Crystal; Space group; System; Method; ΔE_LDA vs. competing-phase mixture [meV/atom]
cubic UB₆; No. 221; compare: mixture; LDA against the same mixture; 150
tetragonal LiPdH; No. 123; compare: mixture; LDA against the same mixture; 2
tetragonal Zr₂CuSb₃; No. 115; compare: mixture; LDA against the same mixture; 72
orthorhombic LuY₂BeB₅; No. 38; compare: mixture; LDA against the same mixture; 76
triclinic BaAl₂TeI₆; No. 1; compare: mixture; LDA against the same mixture; 27
MgCuSn; F-43m; compare: mixture; LDA against the same mixture; -51
PtS-type platinum monoxide; -; compare: mixture; LDA against the same mixture; 171
hexagonal YCu₂In; No. 194; compare: mixture; LDA against the same mixture; 40